DFT results

PBEsol predicts that Gd₅Fe₂B₆ (R3̄m, #166) has a current-weighted MFP at room temperature of 4.4 nm and a transport spin polarization P (majority minus minority) of 13 %. r2SCAN with spin–orbit coupling gives hole transport in As₂Se₃ (P1̄, #2) a 600 K Seebeck coefficient when doped to 1e+18 carriers per cubic centimeter of 600 μV K⁻¹, a 600 K Seebeck coefficient when doped to 1e+19 carriers per cubic centimeter of 402 μV K⁻¹, a 600 K Seebeck coefficient when doped to 1e+20 carriers per cubic centimeter of 210 μV K⁻¹ and a 600 K Seebeck coefficient when doped to 1e+21 carriers per cubic centimeter of 61 μV K⁻¹. r2SCAN+U predicts that Co₂GeO₃ (P1̄, #2) (T = 300 K) has a κ_L along a in a single 100 nm grain of 3.3 W/(m·K), a lattice contribution to the thermal conductivity along b within one grain of size 100 nm of 2.6 W/(m·K) and a single-grain lattice thermal conductivity κ_l (c axis, 100 nm grain) of 3.4 W/(m·K). r2SCAN with spin–orbit coupling predicts that electrons in YAuO2 (R-3m) has a maximum S²σ/τ at room temperature of 11 ×10¹⁰ W/(m K² s), a maximum S²σ/τ at 600 K of 29 ×10¹⁰ W/(m K² s) and a maximum S²σ/τ at 900 K of 52 ×10¹⁰ W/(m K² s). r²SCAN predicts that TiFeRhAl (F4̄3m, #216) (T = 600 K) has a phonon frequency below which 50% of the heat is carried of 140 cm^-1 and a phonon frequency below which 90% of the heat is carried of 266 cm^-1. r2SCAN and r2SCAN+rVV10 predicts that BaSrZnS3 (Pnma) has a maximum polar-mode LO frequency ω_LO of 336 cm^-1. r2SCAN with spin–orbit coupling gives KSe₃ (C2, #5) (remark: The undoped crystal's own electrons and holes change the coefficient by 10 μV/K or more up to 10¹⁸ per cm³ at 600 K and up to 10¹⁹ at 900 K, and the second set's often at heavier doping and lower temperature too. Those values, of which some even have their sign reversed, hang on the gap, and on giving electrons and holes the same relaxation time. r2SCAN usually makes a gap too narrow. HSE06 gives these bands a gap of 1.12 eV) an undoped electrical conductivity over relaxation time at room temperature of 6.7e-06 ×10¹⁸ per Ω m s, an undoped electrical conductivity over relaxation time at 600 K of 0.010 ×10¹⁸ per Ω m s and an undoped electrical conductivity over relaxation time at 900 K of 0.15 ×10¹⁸ per Ω m s. HSE06 with spin–orbit coupling predicts that hole transport in CaCu₂O₂ (I4₁/amd, #141) has a maximum S²σ/τ at room temperature of 14 ×10¹⁰ W/(m K² s), a maximum S²σ/τ at 600 K of 22 ×10¹⁰ W/(m K² s) and a maximum S²σ/τ at 900 K of 21 ×10¹⁰ W/(m K² s).